Compound & Method & ΔS$_{rxn}$ at 298 K and 1 bar [J/(mol K)] & ZPE correction to ΔH$_{rxn}$ [kJ mol⁻¹] \\
\hline
gas-phase proton-transfer reaction NbBr$_{5}$ + N$_{2}$H$_{4}$ → Nb(NH$_{2}$NH)Br$_{4}$ + HBr & ωB97X-D3(BJ) & -22.2 & -9.5 \\